Simulation summary

At the DFT (LDA) level, the (010) surface of GaAl2P2As (space group Imm2) (7.8 Å film) shows an electron affinity χ of 4.47 eV. According to DFT (LDA), ScHfCo$_2$In intermetallic (space group Cmmm, orthorhombic) has a mean atomic volume of 15.6 A^3/atom. At the DFT-PBEsol level, a neutral Cs vacancy in CsAgF3 (space group I4/mcm) (30-atom cell, from the pure elements) shows a defect formation energy of 4.93 eV. According to r2SCAN+D3(BJ), BNa$_3$SSe$_2$ (space group Cc, monoclinic) has a conduction-band effective mass of 1.45 m₀. According to SevenNet-0 (machine-learned potential), a neutral interstitial carbon atom (C$_\text{i}$) in lanthanum platinum silicide LaPt$_2$Si$_2$ (space group I4/mmm, tetragonal) (relative to the pure elements, supercell of 25 atoms) (remark: doubtful) has a defect formation energy of 0.75 eV. At the PBE+D3(BJ) level, an atomically thin sheet of vanadium diselenide (VSe$_2$) (space group P-3m1, trigonal) (1 monolayer) (remark: not the ground state) shows an energy of cleavage of 0.60 J/m2. At the r2SCAN+D3(BJ) level, Te substituting for I (site 1 of 2) in β-BiI (space group C2/m) (12.5% Te) shows a cell parameter a of 14.39 angstrom, a b-axis length of 4.382 angstrom, a lattice parameter c of 10.56 angstrom, a mean dopant–neighbour distance over the 2 closest atoms of 2.951 angstrom and a lattice volume change on a per-atom basis of -2.380 %. At the DFT-PBEsol level, a (010)-oriented surface of O$_4$SiSn (space group Cmmm, orthorhombic) (d$_{slab}$ = 16.1 Å) shows a ⟨d$_{NN}$⟩ of 1.843 angstrom, a separation of the film's two opposite outermost atomic planes of 15.27 angstrom and a smallest interatomic separation of 1.740 angstrom.